Task: estimate the r2SCAN+rVV10 result for the hcp Ru(0001) / one sheet of h-BN / hcp Ru(0001) junction (listed from the bottom up, matched at 13:16:13 surface cells, strained by up to 1.4%, each crystal's close-packed rows turned from the last one's by 14° then 14°, taking the sheet's zigzag rows) (remark: an idealized interface; a layer is distorted or partly rebuilt).
Answer: interlayer spacing (between the lower Ru and the h-BN) 2.65 Å, shortest Ru-B distance (between the lower Ru and the h-BN) 2.49 Å and shortest Ru-N distance (between the lower Ru and the h-BN) 2.14 Å

Q: What does DFT-r2SCAN give for an interstitial K atom in alpha-Ga2O3?
A: The QTAIM charge of the K atom with the defect in the +1 charge state is 0.68 e.

Q: What does HSE06 on r2SCAN geometries give for a Zn atom (bonded to 4 O at 1.93 to 2.25 Å) in non-crystalline In–Ga–Zn oxide with [In]:[Ga]:[Zn] = 5:1:6 (sample 2, generated by quenching, no defect introduced) (remark: such values missed their lab check; a learned potential made the glass)?
A: The ⁶⁷Zn quadrupole coupling C_Q (eQV_zz/h) is 26.6 MHz.

Task: estimate the LAK on r2SCAN geometries result for an O atom (bonded to 4 In at 2.11 to 2.30 Å) (the lower in coupling of 2 such) in In2O3 in the amorphous state (sample 3, generated by quenching, no defect introduced) (remark: such values missed their lab check; a learned potential made the glass).
Answer: ¹⁷O QCC (C_Q) 1.99 MHz

Q: What does LAK on r2SCAN geometries give for an O atom (bonded to 2 Ga and 1 Zn; 2.96 Å from the defect) at interstitial H (charge -1; as a hydroxyl; nearest metals Zn at 2.4 Å, Zn at 2.5 Å, Zn at 2.6 Å, In at 2.6 Å and Ga at 2.8 Å) in InGaZnO4 in the amorphous state (remark: such values missed their lab check; a learned potential made the glass; it may ionize in a larger cell; metals trap two of the electrons, and in HSE06 such forms are almost never as stable as charge +1)?
A: The ¹⁷O QCC (C_Q) is 4.65 MHz.

Q: What does DFT-r2SCAN give for an O atom (bonded to 2 Ga and 1 Zn; 2.84 Å from the defect) at interstitial H (charge +1; as a hydroxyl; nearest metals Zn at 2.2 Å, Zn at 2.4 Å, Ga at 2.4 Å, Zn at 2.5 Å and Zn at 2.5 Å) in non-crystalline In–Ga–Zn oxide with [In]:[Ga]:[Zn] = 1:3:2 (remark: such values missed their lab check; a learned potential made the glass)?
A: The ¹⁷O QCC (C_Q) is 4.50 MHz and the quadrupolar asymmetry is 0.42.

Q: What does HSE06+rVV10 on r2SCAN+rVV10 geometries give for Mn single atom on freestanding graphene with a one-hexagon pore whose 6 edge atoms are singly passivated by F (remark: the same calculation in r2SCAN+rVV10 missed its lab check; a lower state that displaces an atom of the sheet isn't counted)?
A: The E_ads at the most favorable site, referenced to the isolated atom, positive for binding is 0.23 eV and the ΔE_min (ref. adatom on pristine sheet) is -0.20 eV.

Q: What does r2SCAN-D4//ωB97X-D3(BJ) give for the gas-phase dissociation AlMeBr → AlMe + Br (remark: not checked against measurements)?
A: The BDE at 0 K is 3.30 eV.

Q: What does ωB97X-D3(BJ) give for the post-reaction complex for the gas-phase silyl transfer RhCl3 + SiH4 → Rh(SiH3)Cl2 + HCl (S = 0) (remark: a ground state's spin is unsure)?
A: The S_rel (298 K, 1 bar, separated reactants as zero) is -127.3 J/(mol K).

Task: estimate the ωB97X-D3(BJ) result for gaseous Ta(NtBu)(NEtMe)3⁻ (doublet, anion of: (tert-butylimido)tris(ethylmethylamido)tantalum (TBTEMT)) (remark: the ion is at best metastable).
Answer: shortest centre–ligand Ta–N bond distance 1.828 Å, max. central atom-ligand distance d(Ta-N) 2.092 Å, smallest angle subtended at tantalum by two bonded nitrogen atoms 89 deg and maximum N–Ta–N valence angle 126 deg

Q: What does DFT-PBEsol give for randomly placed Ti atoms on Ta sites in TaC (Fm-3m) (2.9 per 100 lattice sites, or 6% of the Ta sites)?
A: The density of states at the Fermi level is 0.30 states/(eV atom).

Q: What does DD-r2SCAN give for a Tc-for-Hf substitution in monoclinic HfO2 (No. 14) (N↑ − N↓ equivalent to 1 μB at q = -2 and 0 μB at q = -3) (remark: one charge is never the lowest (negative U))?
A: The (2-/3-) defect level above the top of the valence band is 6.00 eV and the (2-/3-) defect level below the bottom of the conduction band is 0.58 eV.

Task: estimate the r2SCAN+rVV10//rev-vdW-DF2 result for the sublimation reaction 2 CdCl2(s) → Cd2Cl4(g) (layered structure, space group R-3m, 1 formula unit per primitive cell) (remark: the same calculation in rev-vdW-DF2 missed its lab check on differences between like compounds).
Answer: electronic energy change on sublimation (no vibrational terms) 290.3 kJ mol⁻¹ and ΔH_subl at T = 298 K 285.5 kJ mol⁻¹

Q: What does DFT-PBEsol give for In_3 on single-layer MoS2 (minimum-energy configuration found, non-reacted with the surface) (remark: the same calculation in r2SCAN+rVV10 missed its lab check)?
A: The energy released per atom when isolated adatoms aggregate into the cluster (positive if exothermic) is 0.32 eV, the adatom detachment energy (one atom, final state an isolated adatom) is 0.62 eV and the per-atom atomisation energy of the adsorbed cluster into gas-phase atoms, leaving the clean slab is 1.62 eV.

Q: What does HISS give for interstitial H in amorphous Ga-Zn-O with an Ga/Zn atomic ratio of 2/1 (mean of the values at the individual sites) (remark: a learned potential made the glass; not checked against measurements; leaves out levels buried in the valence band, so may be too shallow; some of its traps are shallow in r2SCAN, and may ionise in a larger cell)?
A: The filled Kohn-Sham defect level relative to the conduction band minimum (charge -1, as a hydroxyl beside two trapped electrons) is -2.29 eV.

Task: estimate the r2SCAN+rVV10 result for GeH4/β-Si3N4(0001) with 6.0 F nm⁻² and 6.0 NH nm⁻² (0.67 intact molecules per nm²).
Answer: minimum nonbonded H(ads)···H(surf) distance 2.16 Å and largest change in Ge-H bond length on adsorption 0.006 Å